Computed values

Task: estimate the WC result for GaMgZn [I4mm] (remark: doubtful).
Answer: mean Fermi velocity 11.73 10⁵ m/s

Task: estimate the DFT-PBEsol result for Au$_{6}$O$_{7}$Si$_{2}$ [P2/c].
Answer: formation energy -0.84 eV per atom

Q: What does DFT-PBEsol give for AsOSiV [Pmma] (fixed CrAsSiO cell)?
A: The density of states within about 0.2 eV of the Fermi level is 0.562 states/eV per atom, the spin polarisation near the Fermi level is 42.51 % and the largest spin moment on one atom is 1.216 μB.

Task: estimate the DFT-PBEsol result for ordered Hf$_{0.5}$Zr$_{0.5}$N [P-6m2] (P-6m2 starting geometry).
Answer: density of states within about 0.2 eV of the Fermi level 0.261 states/eV per atom